At the r2SCAN level, Pt1 Sc2 Sn1 (Fm3̄m, cubic) shows a formation energy per atom of -0.88 eV atom⁻¹.

According to r2SCAN+U, Ga1 Nb1 O4 (I4₁md, tetragonal) has a formation energy per atom of -2.61 eV atom⁻¹.

At the r2SCAN+U level, YbCuW2O8 (P2/c) shows a formation energy per atom of -2.33 eV atom⁻¹.

At the r2SCAN+D4 level, As1 Sc1 Te1 (Pnma, orthorhombic) shows a formation energy per atom of -1.13 eV atom⁻¹.